Computed values

WC run on Ta2WV2C5 (P3m1) finished: density of states within about 0.2 eV of the Fermi level = 0.800 states/eV per atom
rSCAN run on orthorhombic W2RuCu (Cmmm) finished: density of states within about 0.2 eV of the Fermi level = 0.563 states/eV per atom